Computed values

1. orthorhombic YWN3 [No. 63]: hybrid DFT (HSE06) calculated smallest direct gap 2.52 eV, calculated Eg^SOC 2.08 eV, calculated direct band gap with SOC 2.54 eV
2. triclinic ScPSe2S2 [No. 2]: hybrid DFT (HSE06) calculated smallest direct gap 2.25 eV, calculated Eg^SOC 2.23 eV
3. rhombohedral antimony(III) telluride [No. 166]: GW (G0W0 from HSE06) calculated smallest direct gap 0.50 eV, QP renormalization factor Z_VBM 0.77, quasi-particle pole strength at the conduction band bottom 0.78
4. Co2P2O7 [P21/c]: hybrid DFT (HSE06) calculated smallest direct gap 4.94 eV
5. C14H16N2O2S4 [P21/c]: r2SCAN+rVV10 calculated smallest direct gap 2.09 eV
6. tetragonal CsAcMo2O7 [No. 123]: hybrid DFT (HSE06) calculated smallest direct gap 1.98 eV
7. RbBaInP2 [C2/m]: hybrid DFT (HSE06) calculated smallest direct gap 1.06 eV, calculated Eg^SOC 1.02 eV
8. cubic SrCaSi [No. 216]: DFT (r2SCAN) calculated smallest direct gap 0.66 eV
9. monoclinic SrP3 [No. 12]: GW (G0W0 from r2SCAN) calculated smallest direct gap 1.17 eV, QP renormalization factor Z_VBM 0.76, quasi-particle pole strength at the conduction band bottom 0.78, calculated Eg^SOC 1.15 eV, calculated direct band gap with SOC 1.17 eV
10. CoPaNpS4 [P-1]: hybrid DFT (HSE06) calculated smallest direct gap 1.15 eV
11. tolbachite (copper(II) chloride) [No. 12]: hybrid DFT (HSE06) calculated smallest direct gap 2.90 eV
12. C12H14N2O10U [P-1]: r2SCAN+rVV10 calculated smallest direct gap 2.41 eV, calculated Eg^SOC 2.18 eV